Calculated properties

We ran r²SCAN on Cu2Be2O5 (space group P21, monoclinic) (remark: the magnetic order is undecided) and found that its net magnetic moment μ is 0.0 μB per atom. When Y2Te2S (space group Pnma) is calculated with r²SCAN+rVV10, the net magnetic moment μ is 0.0 μB per atom. We ran r²SCAN on AlIrO3 (space group Pc) (remark: the magnetic order is undecided) and found that its net magnetic moment μ is 0.0 μB per atom. We ran r²SCAN+U+rVV10 on Cs3MnI6 (space group P21/c, monoclinic) (remark: the magnetic order is undecided) and found that its net magnetic moment μ is 0.4 μB per atom. We ran r²SCAN on TiSnSi (space group P-1, triclinic) and found that its net magnetic moment μ is 0.0 μB per atom. We ran r²SCAN+rVV10 on ZnCrTiSe3S (space group P3m1, trigonal) (remark: the magnetic order is undecided) and found that its net magnetic moment μ is 0.3 μB per atom. When SrTiO2 (space group Pmma, orthorhombic) is calculated with r²SCAN+U, the net magnetic moment μ is 0.0 μB per atom. We ran r²SCAN on Na2MgIn7 (space group P-4m2, tetragonal) and found that its net magnetic moment μ is 0.0 μB per atom. We ran r²SCAN on Sr2NbMoO6 (space group P4/mcc, tetragonal) and found that its net magnetic moment μ is 0.0 μB per atom. When Y3MgSn2 (space group Immm, orthorhombic) is calculated with r²SCAN (remark: the magnetic order is undecided), the net magnetic moment μ is 0.1 μB per atom. We ran r²SCAN on YAl2ThO5N (space group Pmc21, orthorhombic) and found that its net magnetic moment μ is 0.0 μB per atom. We ran r²SCAN on Ba2Mn5N5 (space group I4/m) and found that its net magnetic moment μ is 0.0 μB per atom. When Mn2Re4O16(O2)·12H2O (space group P-1, triclinic) is calculated with r²SCAN+rVV10, the net magnetic moment μ is 0.0 μB per atom. When ZrTcO4 (space group I-4m2, tetragonal) is calculated with r²SCAN, the net magnetic moment μ is 0.0 μB per atom. When HfMn3Rh3Pd (space group R-3m, rhombohedral) is calculated with r²SCAN, the net magnetic moment μ is 1.7 μB per atom. We ran r²SCAN+rVV10 on InSbO3 (space group C2, monoclinic) and found that its net magnetic moment μ is 0.0 μB per atom. We ran r²SCAN on Nb2In (space group P-3m1, trigonal) and found that its net magnetic moment μ is 0.0 μB per atom. When VSnAs2 (space group P21) is calculated with r²SCAN+rVV10, the net magnetic moment μ is 0.0 μB per atom. We ran r²SCAN+rVV10 on TaNbSb2 (space group C2/m) and found that its net magnetic moment μ is 0.0 μB per atom. When CuMnTeO6 (space group Pna21, orthorhombic) is calculated with r²SCAN+U, the net magnetic moment μ is 0.0 μB per atom. When LiScCrAs2 (space group Pnma, orthorhombic) is calculated with r²SCAN+rVV10, the net magnetic moment μ is 0.0 μB per atom. When MgScHfTiO6 (space group R3) is calculated with r²SCAN (remark: the magnetic order is undecided), the net magnetic moment μ is 0.1 μB per atom. We ran r²SCANh on Ga2TiO5 (space group Cmcm, orthorhombic) and found that its net magnetic moment μ is 0.0 μB per atom. When Gd5Ru2O12 (space group C2/m, monoclinic) is calculated with r²SCAN, the net magnetic moment μ is 0.0 μB per atom.